Simulation summary

With PET-OMat-S (machine-learned potential), we obtain for Cr5NiTe6 [P-3m1] a minimum optical phonon frequency ω_min at the Γ point (imaginary modes negative) of 37.82 cm⁻¹.
Calculations on a two-dimensional crystal of ordered WS₁.₅Se₀.₅ (strained -1% along both in-plane axes) with PBE yield an orientationally averaged effective hole mass (harmonic average) of 0.444 m₀, a strain energy of 3.429 meV atom⁻¹ and an average in-plane stress (tensile positive) of -1.741 N/m.
Calculations on CoCO3 [R-3c] (spins ferromagnetic) with PBE yield a net magnetization of 0.60 μB/atom.
Calculations on Ge1 Si1 W1 [Cm, No. 8] with MACE-MPA-0 (machine-learned potential) yield an average volume per atom of 14.4 Å^3/atom.
With PBEsol, we obtain for Ba2 Nb1 O6 Sc1 [P4/mmm, No. 123] an E_form of -3.18 eV per atom.
Calculations on Zn4Te2SSe [C2] (Amm2 order) with PBEsol yield a lattice constant a of 8.185 Å, a lattice constant b of 11.52 Å, a unit cell dimension c of 4.091 Å, a theoretical density of 5.405 g/cm3 and an average nearest-neighbor distance of 2.443 Å.
With LDA, we obtain for MoV3O8 [Cm] (at 3 GPa) an average volume per atom of 10.7 Å^3/atom.
With vdW-DF, we obtain for O6 Pb2 Sc1 Ta1 [Amm2, No. 38] (remark: doubtful: it includes the strain energy of another functional's geometry) an E_form of -2.59 eV per atom.